Simulation summary

1. Sn3Al2Ga8Mg3P16 (Pmn21): r2SCAN magnetic moment 0.0 μB per atom
2. cesium hafnium zirconium nitride CsHf4Zr2N7 (R-3m): r2SCAN magnetic moment 0.0 μB per atom
3. intermetallic La2MgPd2 (P4/mbm): r²SCAN+rVV10 magnetic moment 0.0 μB per atom
4. intermetallic Na2MgSn (P63/mmc): r2SCAN magnetic moment 0.0 μB per atom